DFT results

Q: What does PBE+D3(BJ) give for C at the N position (site 3 of 4) in Ga3AlN4 (P3m1, no. 156) (substituted fraction x = 1/16) (remark: doubtful: it includes the strain energy of another functional's geometry)?
A: The substitutional energy is 4.50 eV.

Task: estimate the DFT (PBE) result for neutral antisite As on the Sb sublattice (site 2 of 2) in Al3As2Sb (P3m1, no. 156) (relative to the pure elements, supercell of 36 atoms).
Answer: E_form -0.83 eV